| formula | symmetry | system | functional | surface energy γ [J m-2] |
|---|---|---|---|---|
| Y5NiSe4 | I4/m | (110) face, 12.6 Å film | DFT-PBEsol | 0.8 |